Computed values

[r²SCAN] monoclinic LiTaP₃O₁₀H (C2) (remark: doubtful: it includes the strain energy of another functional's geometry): E_f = -2.10 eV/atom
[r²SCAN] WMoS3Se (P3m1) (remark: doubtful: it includes the strain energy of another functional's geometry): E_f = -0.89 eV/atom